Calculated properties

Crystal; Symmetry; Case; Method; Remark; Result
α-cristobalite SiO2(101) with 4.9 single silanols per nm²; -; "C atom (in C7H11HfO2; bonded to 3 H and C) of the adsorbed product of the step O-Hf(MeCp)2(OMe)* + H2O → O-Hf(MeCp)(OH)(OMe)* + MeCpH (earlier: Hf(MeCp)2Me(OMe) binds at O-H and loses Me as CH4), coverage 0.61 per nm²"; r²SCAN on r²SCAN+rVV10 geometries; the product may have lower forms; "ground-state q_Bader(C) 0.02 e; atoms-in-molecules (AIM) charge on C with the core vacancy present and its charge counted -1.12 e; ΔN_Bader of the adsorbate (core-hole state minus ground state, overestimates charge transfer) 0.04"
La,Sc-codoped polar orthorhombic (Pca2_1) Hf0.5Zr0.5O2 with La on 6.25% and Sc on 6.25% of the cation sites and compensating vacancies on 3.12% of the O sites; -; zero stress, single Hf14Zr14La2Sc2O62 SQS, single domain, axis 1 ∥ long axis, axis 3 ∥ P (fluorite reference); HSE; "not checked against measurements; the polar phase is strongly distorted"; "piezoelectric strain constant d33 -0.8 pm/V; piezoelectric strain constant d31 0.4 pm/V; piezoelectric strain constant d32 -2.1 pm/V; piezoelectric strain constant d15 2.6 pm/V; piezoelectric strain constant d24 9.9 pm/V; effective piezoelectric coefficient d33,f of a clamped film along c -1.36 pm/V"
wurtzite-structure GaN containing 12.5 at.% zinc and 4.17 at.% molybdenum relative to total cations; -; zero external stress, random alloy modelled by one Ga40Zn6Mo2N48 SQS, no domain walls; r²SCAN+rVV10; not checked against measurements; "piezoelectric modulus e33 0.82 C/m²; piezoelectric modulus e31 -0.42 C/m²; piezoelectric modulus e15 -0.25 C/m²; thin-film piezoelectric stress constant e31,f (clamped) -0.65 C/m²"
Si solute at the Σ3 (112)[1-10] STGB in fcc Cu; -; solute coverage of one atom per 0.63 nm²; RPBE; only its sign in r2SCAN was checked against measurements; Rice-Wang change in work of separation per solute atom, solute left in its as-cleaved position (negative if embrittling) -0.11 eV
ordered Hf0.5Zr0.5O2; P21, no. 4; Ti substituting for Zr, alloy with an ordered atomic arrangement; DD-RSH-CAM; "less sure for a partly filled d or f shell; the carriers may be the host's own; a charge may not be stable; this method missed its lab check"; "(2+/0) CTL above the VBM 1.68 eV; (2+/0) CTL below the CBM 5.06 eV"
an O vacancy with added 2 Cl near the interface of amorphous SiO2 on amorphous InGaZnO4 (model 2); -; 1.2 Å into the amorphous InGaZnO4 from interface 1; HISS; "one site in one model; the defect moves or rebonds away from this site; a nearby site is lower; a lower structure may be missing; includes a wider rearrangement of the stack; not checked against measurements"; "E_bind(2 Cl) referenced to free atoms, positive for binding, q = +2 for both initial and final states 2.06 eV; total detachment energy of 2 Cl to free atoms, Fermi level at the valence band edge of amorphous InGaZnO4 2.06 eV; total binding energy with respect to 2 isolated Cl atoms (positive = stable), Fermi level at the middle of the a-InGaZnO4 band gap 2.33 eV"
layer of atomic F on the Al-terminated θ-CuAl2(001) surface; -; 9.6 F atoms per nm²; BEEF-vdW on rescaled rev-vdW-DF2 geometries; "the same calculation in rev-vdW-DF2 missed its lab check on pure metals; the layer reconstructs the surface, and other reconstructions may be lower"; mean adsorption energy per F atom (F taken from gaseous HF minus ½ H2, negative if exothermic) -1.88 eV
180° ferroelectric domain wall lying in the (21-30) plane of wurtzite AlN; -; kinked IDB*, kink spacing 2½ cells, migrating by kink motion, -1% biaxial strain perpendicular to the polar axis; LDA on r²SCAN+rVV10 geometries; not checked against measurements; "domain wall formation energy (DWE) 319.4 mJ/m²; Ea for one-step motion of the whole domain wall, per unit area 215.9 mJ/m²"
gaseous Ru(CO)2(CNMe); -; name: dicarbonyl(methyl isocyanide)ruthenium; binary-encounter-Bethe (BEB) theory on Hartree-Fock orbitals with an ωB97M-V threshold; "not checked against measurements; Hartree-Fock's electronic state may differ from DFT's"; "total electron-impact ionization cross section Q_ion(8 eV) 0.397 Å²; total electron-impact ionization cross section Q_ion(10 eV) 1.20 Å²; total electron-impact ionization cross section Q_ion(12 eV) 2.27 Å²; total electron-impact ionization cross section Q_ion(15 eV) 3.74 Å²; total electron-impact ionization cross section Q_ion(20 eV) 6.81 Å²; total electron-impact ionization cross section Q_ion(30 eV) 12.0 Å²"
SiF6²⁻ (aq); -; geometry: octahedral, multiplicity: 1; B3LYP-D4/C-PCM with no outer waters; -; highest ν_harm 676 cm⁻¹
single Mg_Si defect 2.7 Å beneath the Si-terminated IrSi(011) surface; -; indexed with b < a < c; rev-vdW-DF2; "this method missed its lab check on pure metals; reference state: a whole plane shifted sideways, so it may depend on the slab's size"; segregation energy E_seg with respect to the same type of site at a depth of 4.5 Å (negative if this site is favoured) -0.33 eV
asymmetric 40.5° grain boundary (5 -14 3)/(-5 -13 6) (Σ23) in fcc Rh; -; -; r²SCAN; -; "excess volume divided by interface area, δV 0.36 Å; shortest Rh–Rh interatomic distance 2.33 Å"
fluorine-passivated α-Al2O3(0001) with 10.2 fluorine atoms per nm²; -; reaction Al* + NH3(g) → Al(NH3)* at a top Al atom (originally bonded to 3 F and 3 O), 1.37 nm² supercell with the surface rebuilt; r²SCAN+rVV10; "not checked against measurements; a state may be metastable; the starting site has a lower form; the surface has many rebuilt forms, and lower ones may exist"; reaction energy of the ligand uptake step -2.29 eV
organosilicate glass (SiCOH) with two methyl groups to three Si (modelled as Si27C18O45H54); -; reaction Si-O + HF → Si-F + H-O of one molecule with one Si-O bond, at one 1.61 Å bond picked as typical, with the attacked Si bonded to 4 O, and the leaving O to 2 Si at an angle of 145° to the bond; PBE0-D3(BJ) on r²SCAN+rVV10 geometries; "not checked against measurements; the glass is a bond-switching model"; reactant complex energy with respect to the isolated molecule and the empty glass -0.42 eV
bare Ta(110) substrate; -; ordered monolayer of the carboxylic acid C19H38O2 (R-COOH → RCOO* + ½ H2, R = octadecyl), molecular coverage 5.21 nm⁻², 2 per periodic cell; r²SCAN+rVV10 on rev-vdW-DF2 geometries; not checked against measurements; work function Φ of the uncoated substrate 5.02 eV
H2 adsorbed on Ru(0001) precovered with 2.5 chd per nm²; -; 1.59 nm² cell, chd: 1,3-cyclohexadiene; RPBE//rev-vdW-DF2; "the same calculation in rev-vdW-DF2 missed its lab check on clean surfaces; an adsorbed state may be short-lived"; energy of adsorption (negative = exothermic) 0.00 eV
the gas-phase dissociative electron attachment e⁻ + SnBr3 → SnBr2 + Br⁻; -; -; CCSD(T)//ωB97X-D3(BJ); not checked against measurements; thermochemical onset at 0 K -1.90 eV
GaSe-like AlTe monolayer supported by a monolayer of polar α-phase In2Se3; -; 1×1 on 1×1 cells, the polar layer strained to fit, the polar layer's dipole away from GaSe-type AlTe, which lies on its sixfold side; rev-vdW-DF2 with spin-orbit coupling; not checked against measurements; "valence band edge of GaSe-type AlTe relative to the vacuum below the polar layer -4.664 eV; conduction band offset (GaSe-type AlTe's edge minus the polar layer's) 1.478 eV; conduction band edge of GaSe-type AlTe relative to the vacuum below the polar layer -2.978 eV"
titanium(III) nitride; Fm-3m, no. 225; hydrogen atoms randomly occupying nitrogen lattice sites, defect-to-lattice-site ratio 12.0:100, corresponding to 24% of the nitrogen positions; GGA-PBEsol; -; "typical H–H nearest-neighbor distance 2.94 Å; typical separation of H from its nearest N neighbour 2.93 Å; typical separation of H from its nearest Ti neighbour 2.07 Å; typical N–N nearest-neighbor distance 2.96 Å; typical separation of N from its nearest Ti neighbour 2.04 Å; typical Ti–Ti nearest-neighbor distance 2.88 Å"
monoclinic HfO2; P21/c; Mg on Hf's site next to N on O's site, charge +2, spin 1/2, on the O site with 3 Hf at a mean 2.08 Å, about C1 symmetry, nucleus: O with 1 N at 1.31 Å and 2 Hf at 2.15 to 2.44 Å, 1.31 Å from the atom with the most spin; r²SCAN on HSE06 geometries; in a test radical the isotropic part was over 25% off the all-electron value; "isotropic part of the ¹⁷O hyperfine tensor -31.8 MHz; anisotropic ¹⁷O hyperfine coupling constant b (A∥ = a + 2b) -36.2 MHz"
a-InGaZnO (In:Ga:Zn = 4:1:1); -; "In atom (bonded to 4 O; to 5 O without the defect; 2.38 Å from the defect) at an O vacancy (charge 0; the missing O was bonded to 2 In, 1 Ga and 1 Zn; nearest metals Ga at 1.3 Å, In at 2.0 Å, In at 2.4 Å, Zn at 2.5 Å and In at 3.5 Å)"; HSE06 on r²SCAN geometries; "such values missed their lab check, which had only other elements; a learned potential made the glass"; C_Q(¹¹⁵In) 319 MHz
scission of surface-bound CH3C into surface-bound CH3 and a carbon adatom on the Al termination of RuAl(100); -; -; harmonic transition-state theory on optB88-vdW//rev-vdW-DF2; the same calculation in rev-vdW-DF2 missed its lab check on barriers; "log10(k1/s⁻¹), forward step, T = 200 °C 0.8; log10(k1/s⁻¹), forward step, T = 300 °C 3.1; log10(k1/s⁻¹), forward step, T = 400 °C 4.7; base-10 logarithm of the per-site reverse rate constant in s⁻¹ at 300 °C and unit coverages 0.2"
Gd,Ga-codoped polar orthorhombic (Pca2_1) ZrO2 with Gd on 3.12% and Ga on 3.12% of the cation sites and compensating vacancies on 1.56% of the O sites; -; fully relaxed, one Zr30GdGaO63 SQS, uniform shift-across (SA) switching path through Pbcm, O passing through the cation planes; r²SCAN+rVV10; not checked against measurements; "barrier height for polarization switching 117.7 meV per formula unit; total energy change on polarization reversal with the dopant configuration frozen 4.3 meV per formula unit; spontaneous polarization Ps (half the switched charge along c) 68.1 μC/cm²"
clean molybdenum (110) surface; -; inhibitor layer of methoxytrimethylsilane (bound by SiMe3(OMe) → SiC4H11O* + ½ H2), in-plane cell area 1.54 nm², areal density of 0.7 molecules/nm²; r²SCAN+rVV10; -; "mean surface-adsorbate C-Mo bond length 2.45 Å; mean surface-adsorbate O-Mo bond length 2.17 Å; mean fragment charge (Bader) for the largest adsorbed piece of a molecule -0.55 e; supercell dipole moment change from the uninhibited surface, positive when the positive end points to the vacuum 0.68 e Å"